formula & space group & theory & remark & result \\
\hline
SnS on PtTe2 & - & r2SCAN+rVV10 & - & binding energy 20.4 meV/Å²; spacing 3.39 Å; interface dipole -0.133 eV \\
Pm-3m NbIr3 (111) contact on Cmc2_1 Si2N2O (100) & - & r2SCAN+rVV10 with HSE06 band edges & this method failed a lab check: a barrier's change between two metals on one substrate & electron barrier 4.39 eV; hole barrier 2.26 eV \\
I4_1md TaP (001) contact on P3_221 SiO2 (01-11) & - & r2SCAN+rVV10 with HSE06 band edges & this method failed a lab check: a barrier's change between two metals on one substrate & electron barrier 2.40 eV; hole barrier 5.46 eV \\
P2_1/m MoTe2 (001) on P-3m1 Ge2As2Te5 (0001) & - & r2SCAN+rVV10 & this method failed a lab check: work of separation & work of separation 0.296 J/m² \\
Fm-3m RbH (100) on P6_3mc InN (11-20) & - & r2SCAN+rVV10 & - & work of separation 1.14 J/m²; shortest distance across 2.04 Å; interface dipole -4.57 eV \\
Cu (111)–Sb2O3 (100) (valentinite type) interface & - & r2SCAN+rVV10 & this method failed a lab check: a work of adhesion's change between two substrates & work of separation 0.510 J/m²; work of adhesion (at most twice the metal's surface energy) 0.508 J/m²; contact angle 137 degrees \\
P6/mmm SrAg5(11-21) on Fm-3m MnS(100) & - & r2SCAN+rVV10 & this method failed a lab check: work of separation & work of separation 0.861 J/m² \\
P6_3/mmc Al5C3N (0001) covered by Fm-3m K2Pt (111) & - & r2SCAN+rVV10 with HSE06 band edges & - & valence offset (film less substrate) 0.564 eV; conduction offset (film less substrate) 0.0875 eV \\
Im-3m Ta (110) on Pnma P2O5 (100) & - & r2SCAN+rVV10 & - & shortest distance across 2.31 Å; interface dipole 0.843 eV \\
Im-3m Ta(110) on Cmce LaOS(110) & - & r2SCAN+rVV10 with HSE06 band edges & this method failed a lab check: a barrier's change between two metals on one substrate & electron barrier 0.880 eV; hole barrier 1.63 eV \\
Fd-3m Si (100) covered by Pa-3 FeS2 (100) & - & r2SCAN+rVV10 with HSE06 band edges & - & valence offset (film less substrate) -1.22 eV; conduction offset (film less substrate) -0.0968 eV \\
Fdd2 Au2O3 (110) on P4/nmm LaCuOS (001) & - & r2SCAN+rVV10 & - & work of separation 2.91 J/m²; shortest distance across 1.81 Å; interface dipole 2.44 eV \\
Im-3m Li (110) on P6_3/mmc MnSb (10-10) & - & r2SCAN+rVV10 & - & work of separation 1.87 J/m²; shortest distance across 2.75 Å; contact potential -1.43 eV \\
Hg0.4375Zn0.0625Cd0.5Te/Al0.5In0.5Sb heterojunction, coherently strained to (110)-oriented Zn0.0625Cd0.9375Te & - & HSE06 + SOC & - & hole barrier from the first layer into the second -0.252 eV; computed first layer's gap 0.554 eV; computed second layer's gap 0.601 eV \\
I-42d AgInSe2 (101) on I4/mmm XeF2 (101) & - & r2SCAN+rVV10 & - & work of separation 0.208 J/m²; shortest distance across 2.27 Å; interface dipole 0.131 eV \\
Ca3PI3 & #214 & r2SCAN+rVV10 & - & shear modulus 19 GPa; Young's modulus 47 GPa \\
Pt/BP (110) & - & DFT-r2SCAN & - & interface energy -0.0133 J/m² \\
P2_13 CoSi (111) contact on R-3m MgAl2Se4 (0001) & - & r2SCAN+rVV10 with HSE06 band edges & this method failed a lab check: a barrier's change between two metals on one substrate & electron barrier 0.632 eV; hole barrier 1.33 eV \\
Pna2_1 BeSiN2 (100) covered by P3_121 BaZnO2 (10-10) & - & r2SCAN+rVV10 with HSE06 band edges & - & valence offset (film less substrate) -0.522 eV; conduction offset (film less substrate) -3.04 eV \\
Pm-3m PrHg(110) on Pm-3m SrTiO3(110) & - & r2SCAN+rVV10 with HSE06 band edges & this method failed a lab check: a barrier's change between two metals on one substrate; 4f levels left out & electron barrier 0.0597 eV; hole barrier 3.28 eV \\
Pnnm OsP2 (101) on Pnma SrZrO3 (010) & - & r2SCAN+rVV10 & - & work of separation 1.72 J/m²; shortest distance across 1.70 Å; interface dipole 1.62 eV \\
I-42d CuInS2 (110) covered by Fm-3m ThO2 (110) & - & r2SCAN+rVV10 with HSE06 band edges & - & valence offset (film less substrate) -2.78 eV; conduction offset (film less substrate) 2.06 eV \\
Cmcm CrB(010) on I41/amd Mo2N(001), fit 4 & - & r2SCAN+rVV10 & - & work of separation 4.33 J/m²; shortest distance across 2.13 Å; contact potential 0.618 eV \\
Ta (110)–LaAlO3 (10−14) (rhombohedral perovskite type) interface & - & r2SCAN+rVV10 & - & spacing 1.44 Å \\